1. monoclinic Nb2MoTe6 [C2/m], (100) plane strained biaxially by +0.5%: rev-vdW-DF2 atomic volume 26.6 A^3/atom